DFT results

## Cl6CsLi4Rb (space group C2/m)
OFR2 results
hole effective mass (harmonic mean over directions): 1.220 mₑ